Calculated properties

- KInO2 (#194): HSE06 calculated E_gap 3.71 eV
- La2Au8InAg (#115), 1/1 SL: r2SCAN calculated E_gap 0.00 eV
- Zn4S2TeSe (#17), 2/2 SL: HSE06 calculated E_gap 2.46 eV
- B2 NiMn (#221): r2SCAN calculated E_gap 0.00 eV [measured: NiMn (L1_0, P4/mmm): band gap = 0 eV (a metal, no gap)]